low-density a-InGaZnO₄ (ρ = 4.75 g/cm³), Zn atom (bonded to 4 O at 1.94 to 2.04 Å), sample 3, generated by quenching, no defect introduced | HSE06 on r²SCAN geometries (remark: such values missed their lab check; a learned potential made the glass; the sign means little, as η is near 1) | quadrupole coupling C_Q of ⁶⁷Zn 20.5 MHz